At the r2SCAN with HSE06's shift level, amorphous Ge20Sb5Se46Te29 (remark: a learned potential made the glass; this method failed a lab check: Tauc gap, between like materials) shows a calculated optical band gap E$_g$ from the Tauc plot of 1.14 eV.

At the r2SCAN with HSE06's shift level, (In$_2$O$_3$)$_{0.752}$(Ga$_2$O$_3$)$_{0.152}$(HfO$_2$)$_{0.095}$ glass (remark: a learned potential made the glass) shows a refractive index at 633 nm of 2.086.

At the r2SCAN with HSE06's shift level, Hf$_{0.63}$Sc$_{0.37}$O$_{0.726}$N$_{0.726}$ glass (remark: a learned potential made the glass) shows a calculated optical band gap E$_g$ from the Tauc plot of 3.15 eV and a refractive index at 633 nm of 2.471.

According to r2SCAN, glassy Fe$_{70}$Ta$_{10}$Si$_{20}$ (at.%) (remark: a learned potential made the glass) has a ρ of 8.368 g cm⁻³, an average coordination number of 12.5, an average nearest-neighbor bond length of 2.611 Å and a formation energy of -0.0601 eV atom⁻¹.

According to r2SCAN, Si$_{0.95}$Zr$_{0.05}$O$_{0.068}$N$_{1.288}$ glass (remark: a learned potential made the glass) has a low-frequency dielectric constant of 9.15.

At the r2SCAN with HSE06's shift level, amorphous Si65K25Ge10 oxide (remark: a learned potential made the glass) shows a calculated optical band gap E$_g$ from the Tauc plot of 5.79 eV and a refractive index at 633 nm of 1.496.

According to a learned potential, Ga$_{15}$Ge$_{40}$As$_5$S$_{40}$ glass has a ρ of 3.940 g cm⁻³, a total atomic number density of 42.31 atoms/nm³ and an average coordination number of 3.281.

At the r2SCAN level, amorphous Al50Si28Y22 oxynitride with 30% N (remark: a learned potential made the glass) shows a low-frequency dielectric constant of 10.6.

According to r2SCAN with HSE06's shift, As$_{50}$Sb$_{12}$Te$_{38}$ glass (remark: a learned potential made the glass; this method failed a lab check: Tauc gap, between like materials) has a calculated optical band gap E$_g$ from the Tauc plot of 0.624 eV.

According to r2SCAN+rVV10, C$_{74}$H$_{26}$ glass (at.%, ρ = 2.341 g/cm³) (remark: a learned potential made the glass) has a Young's modulus of elasticity of 294 GPa, an average coordination number of 3.38, an average nearest-neighbor bond length of 1.474 Å, a formation energy of 0.328 eV atom⁻¹ and a pressure of 11 GPa.

At the r2SCAN+D3 level, Ga$_{15}$Ge$_{21}$S$_{64}$ glass (remark: a learned potential made the glass) shows a calculated bandgap without tail states of 2.23 eV.

According to r2SCAN+rVV10, 46.1In$_2$O$_3$·43.8SiO$_2$·10.2Ga$_2$O$_3$ glass (remark: a learned potential made the glass) has a ρ of 5.371 g cm⁻³, a Young's modulus of elasticity of 80.3 GPa, an average cation coordination number of 5.02, an average nearest-neighbor bond length of 2.006 Å and a formation energy of -2.17 eV atom⁻¹.

According to r2SCAN with HSE06's shift, 57.8ZrO$_2$·15.6Bi$_2$O$_3$·26.6TiO$_2$ glass (remark: a learned potential made the glass) has a calculated optical band gap E$_g$ from the Tauc plot of 3.87 eV and a refractive index at 633 nm of 2.313.

At the r2SCAN+rVV10 level, Ge$_{40}$Si$_{20}$Te$_{13}$Se$_{27}$ glass (remark: a learned potential made the glass) shows a ρ of 4.485 g cm⁻³, a Young's modulus of elasticity of 40.9 GPa, an average coordination number of 3.20, an average nearest-neighbor bond length of 2.462 Å and a formation energy of -0.0363 eV atom⁻¹.

According to r2SCAN+rVV10, As$_{30}$Se$_{70}$ glass (at.%) (remark: a learned potential made the glass) has a ρ of 4.374 g cm⁻³, a Young's modulus of elasticity of 14.4 GPa, an average coordination number of 2.30, an average nearest-neighbor bond length of 2.414 Å and a formation energy of -0.00425 eV atom⁻¹.

According to r2SCAN+rVV10, amorphous Si58B33Ti9 oxide (remark: a learned potential made the glass) has a ρ of 2.202 g cm⁻³, a Young's modulus of elasticity of 45.4 GPa, an average cation coordination number of 3.70, an average nearest-neighbor bond length of 1.572 Å and a formation energy of -2.85 eV atom⁻¹.